First-principles data

Task: estimate the a learned potential, on a structure that the potential relaxed and DFT didn't result for Tl2SnS12 (thallium tin sulfide) (space group P321).
Answer: V_MLIP (MLIP-relaxed geometry, not DFT-relaxed) 26.84 Å^3/atom, E_f (MLIP energy and geometry, not DFT-relaxed) -0.069 eV atom⁻¹ and energy relative to competing phases from a machine-learning potential, on a geometry optimized with the potential but not with DFT 117 meV/atom

Task: estimate the r2SCAN+rVV10 result for BiCuVO6 (bismuth copper vanadium oxide) (space group P-1).
Answer: magnetic moment per atom 0.0 μ_B/atom